a (110)-oriented monoclinic Cd₂Mn₃O₈ surface (C2/m) (15.1 Å thin film) was studied in GGA-PBEsol (remark: not the ground state), where its magnetic moment equals 0.7 μB/atom.

Within GGA-PBEsol, trigonal InIr₂O₆ (P-31m) (remark: doubtful: the cell's symmetry or starting geometry may have kept it from a lower structure) is found to have a magnetic moment of 0.1 μB/atom.

Within GGA-PBEsol, MnNi4Si6 (I-42m) is found to have a magnetic moment of 0.3 μB/atom.

a (100)-oriented C38-type AlGeMn surface (7.7 Å thin film) was studied in GGA-PBEsol, where its magnetic moment equals 0.8 μB/atom.

Within r²SCAN, a slab model of the (100) surface of InPd₂Ti₂ (ca. 11 Å thick, in the ordered crystal's own setting, outermost Pd sites occupied by Pt) (remark: doubtful: the cells may be in different spin or electronic states, so their differences needn't come from the stated change) is found to have a magnetic moment of 0.3 μB/atom.

rhombohedral CoMgO₆Y₂ (R-3) was studied in GGA-PBEsol, where its magnetic moment equals 0.1 μB/atom.

Within HSE, a (100)-oriented tetragonal NiPt₂Zn surface (I4/mmm) (9.7 Å thin film) is found to have a magnetic moment of 0.4 μB/atom.

a (10-10)-oriented hexagonal Co₃CuNi₃ surface (P6₃/m) (11.3 Å thin film) was studied in r²SCAN, where its magnetic moment equals 1.1 μB/atom.

The (11-20) surface of InNiO3 (R3c) (10.4 Å film) was studied in EV93, where its magnetic moment equals 0.2 μB/atom.

monoclinic Ca₂MnO₆Ta (P2₁/m) was studied in DFT-LDA, where its magnetic moment equals 0.4 μB/atom.

Within r2SCAN+rVV10, tetragonal FeGe₃V₄ (I4/mcm) is found to have a magnetic moment of 0.4 μB/atom.

Within GGA-PBEsol, triclinic Br₁₈Mg₃Mn₂Sn (P-1) (remark: doubtful: it relaxed to a cell whose proportions differ from the given one's by over 8%) is found to have a magnetic moment of 0.2 μB/atom.

Within DFT-LDA, cubic Ni₄O₈SiSn (F-43m) is found to have a magnetic moment of 0.6 μB/atom.

hexagonal InPdTi (P-62m) was studied in GGA-PBEsol (remark: doubtful), where its magnetic moment equals 0.1 μB/atom.

The (100) surface of CaMn2NP (Cmcm) (7.1 Å film) was studied in BEEF-vdW, where its magnetic moment equals 0.9 μB/atom.

Within HSE, a (0001) film of Ir4Co (about 11 Å thick ({111} on the underlying cubic axes), with Ru for the outermost Ir) is found to have a magnetic moment of 0.4 μB/atom.

monoclinic Al₂Ni₅Pd₆Pt₃ (C2) was studied in GGA-PBEsol (remark: doubtful), where its magnetic moment equals 0.2 μB/atom.

Within DFT-LDA, a (001)-oriented tetragonal GeMn₂ surface (I4/mmm) (6.1 Å thin film) is found to have a magnetic moment of 1.0 μB/atom.

Within r²SCAN, a (11-20)-oriented rhombohedral CoCuO₃ surface (R-3) (7.2 Å thin film) (remark: doubtful: the cell isn't fully relaxed) is found to have a magnetic moment of 0.2 μB/atom.

A 2D form of triclinic Cl₃HMn (P-1) (2-layer stack) was studied in DFT-LDA (remark: not the ground state), where its magnetic moment equals 1.0 μB/atom.

CrPt5 (Cm) was studied in r²SCAN, where its magnetic moment equals 0.5 μB/atom.

Within GGA-PBEsol, the (11-20) surface of FePt2Ni2 (R3m) (6.6 Å film) is found to have a magnetic moment of 1.0 μB/atom.

Within GGA-PBEsol, a (100)-oriented tetragonal Ni₂PtRu surface (I-4m2) (3.6 Å thin film) is found to have a magnetic moment of 0.4 μB/atom.

a (100)-oriented orthorhombic NiO₃Tl surface (Pnma) (8.0 Å thin film) was studied in r²SCAN, where its magnetic moment equals 0.2 μB/atom.